DFT results

Task: estimate the rev-vdW-DF2 result for the CHC(ads) layer on ZrSi2(021) (Si-term., c < a < b) (slab cell with a surface area of 0.92 nm²) (remark: not checked against measurements; the surface itself rearranges).
Answer: adlayer formation energy per adsorbate at 9.8/nm², with gaseous CH4 and H2 as reference states 3.18 eV and adlayer formation energy per adsorbate at 12.0/nm², with gaseous CH4 and H2 as reference states 3.47 eV

Q: What does r²SCAN give for diffusion of the As interstitial or interstitialcy along the Σ5 (310)[001] symmetric tilt grain boundary in diamond-cubic Si (charge state 0) (remark: not checked against measurements)?
A: The ΔE_m ([001]) is 0.87 eV, the ΔE_m ([1-30]) is 0.74 eV, the migration barrier along the easiest direction, referenced to bulk is 0.58 eV and the migration barrier in the easiest direction minus the bulk's, plus the segregation energy is -0.96 eV.